Computed values

With HSE06+D3, we obtain for pyrite-type PtP2 (Pa-3) a calculated electronic band gap of 1.91 eV.
Calculations on tetragonal ordered CsI0.25Br0.75 (P4/mmm) with an optimally tuned hybrid with spin-orbit coupling yield a calculated electronic band gap of 6.48 eV.
With r²SCAN, we obtain for cubic LiSrF3 (Pm-3m) a calculated electronic band gap of 8.09 eV.
Calculations on TlBO3 (R-3c) with HSE yield a calculated electronic band gap of 2.31 eV.
With HSE, we obtain for monoclinic K2SiTe3 (C2/m) a calculated electronic band gap of 1.49 eV.
Calculations on monoclinic CuP4Se3Cl (P21/c) with HSE yield a calculated electronic band gap of 2.50 eV.
Calculations on SrLuCuSe3 (Cmcm) with HSE yield a calculated electronic band gap of 1.91 eV.
With r2SCAN+U, we obtain for A-site-ordered perovskite BaLaCo2O6 (P4/mmm) a calculated electronic band gap of 0.00 eV.